Computed values

The (001) surface of Ba6Mo5O20(AsO4) in P-1 (on: anion) was studied in r2SCAN, where its E_ads(H) on an anion equals -2.69 eV. LiMg2ZnInO5 in Cm was studied in r2SCAN+U, scaled to measurement, where its Mn²⁺ luminescence energy from r2SCAN+U equals 1.73 eV. Within r2SCAN+rVV10, ZnGa6SnAs8 in F-43m is found to have a calculated band gap of 0.35 eV. Hf8C2O in C2/m was studied in r2SCAN, where its E_f equals -0.88 eV/atom. RhPt3P8 in R-3 was studied in r2SCAN, where its total magnetic moment per atom equals 0.00 μ_B/atom. Within r2SCAN+rVV10, Cs6RbSiAs7S15 in P1 is found to have a V/N of 31.2 A^3/atom. Within r2SCAN, HgW2Se2S2 in Pm is found to have a ρ of 8.62 g/cm3, an E_compound − E_competing phases of 13 meV atom⁻¹ and a cohesive energy of the solid of 4.55 eV/atom. tantalum oxide phosphate in Pnma was studied in an optimally tuned hybrid (PBE-based), where its tuned short-range Hartree–Fock exchange fraction equals 25.8 % and its Wannier spread Ω of the orbital used for tuning equals 1.11 Å². Co2MnN3 in Cc was studied in r2SCAN, where its shear modulus of elasticity equals 54 GPa and its Young's modulus E equals 145 GPa. TaS2Br2 in C2/m was studied in r2SCAN+rVV10, where its shear modulus of elasticity equals 16 GPa and its Young's modulus E equals 41 GPa. Within r2SCAN+rVV10, LaBi7Se12 in P21/m is found to have a weighted surface energy γ̄ (Wulff shape) of 0.40 J m-2, a dominant facet family's share of the equilibrium crystal shape (ECS) area of 40 %, a flatness of the minimum-surface-energy crystal shape of 1.6, a crystal elongation from the Wulff construction of 1.18, a sphericity of the Wulff shape of 0.87 and a nanoparticle formation energy (size 5 nm) of -0.558 eV/atom. Within HSE06, BiIn3O6 in Ia-3 (carriers: electrons) is found to have a smallest vertical energy difference, up to 5 eV, between the electron band and the next band near the conduction band edge in HSE06 of 0.78 eV. Within r2SCAN, Nb4O9(O2) in P1 is found to have a bulk modulus B of 137 GPa. Within PBEsol, KGaSi2Te6 in I4/mcm is found to have a ρ of 4.46 g/cm3 and an E_compound − E_competing phases of 12 meV atom⁻¹. Within r2SCAN+rVV10, CdAlSbTe in Pmn2_1 is found to have an E_f of -0.37 eV/atom. Within r2SCAN, LaRuPtSi2 in P4/nmm is found to have a total magnetic moment per atom of 0.00 μ_B/atom. Within derived from HSE06, and from the study of a defect (r2SCAN, against HSE06's band edges, with one trapped carrier's self-interaction removed), Na on Ca's site in Ca5Ge3O11 in C2/m is found to have a depth of the dopant acceptor level from the nearest band edge of 1.49 eV. the Zr5CN4 (01-15) surface in R-3m was studied in r2SCAN, where its E_surf equals 2.05 J m-2. Within r2SCAN, the SrMgPd (0 0 1) surface in Pnma is found to have an E_surf of 0.75 J m-2. Within r2SCAN+rVV10, YBi3S6 in R-3m is found to have a ρ of 5.80 g/cm3, an E_compound − E_competing phases of 53 meV atom⁻¹ and a cohesive energy of the solid of 3.94 eV/atom. vacancy-ordered double perovskite Rb2ZrCl6 in Fm-3m was studied in HSE06, where its calculated band gap equals 4.84 eV. Cd2ZnTeSe2 in P3m1 was studied in r2SCAN+rVV10, where its shear modulus of elasticity equals 17 GPa and its Young's modulus E equals 47 GPa. Bi4Se3S3 in Pmc2_1 was studied in r2SCAN+D4, where its bulk modulus B equals 33 GPa. Within r2SCAN0, Mg8(TeO4)(SO4)7 in Cmm2 is found to have a V/N of 11.1 A^3/atom.